{"compound": "O vacancy near the interface of HfO2/SiO2 on Si(001) (model 2)", "system": "2.8 Å into the amorphous SiO2 from interface 3, the second interface of SiO2 with HfO2, at a site bonded to 2 Si, Fermi level at the VBM of Si, against O2 molecules", "method": "HISS", "remark": "one site in one model; not checked against measurements", "ΔEf, charge state 0 [eV]": 5.96}